[HSE06 hybrid DFT] Bi3AsTe3S3 (space group P1) (remark: without spin-orbit coupling): calculated band gap = 0.79 eV